Calculated properties

Within r²SCAN, Y migration by the vacancy mechanism in NiSi2 (Fm-3m) (on Ni's site, paired with a vacancy of Ni) is found to have a Bader charge of Y (at the transition state) of 1.44 e, a magnetic moment of Y (at the transition state) of 0 μB, a relaxation volume (at the transition state) of 20.8 Å³, a shortest Y-Si distance (at the transition state) of 2.61 Å and a shortest Y-Ni distance (at the transition state) of 2.75 Å.
Within r²SCAN, Zr-site Mg paired with Zr-site Y in monoclinic zirconium(IV) oxide (charge -1, atom: Y with 7 O at 2.18 to 2.86 Å, part of the defect) is found to have a Bader charge of Y (ground state) of 2.22 e.
La-site Sr paired with La-site Y in A-lanthanum sesquioxide (charge -1, atom: Y with 7 O at 2.22 to 2.76 Å, part of the defect) was studied in r²SCAN, where its Bader charge of Y (ground state) equals 2.18 e.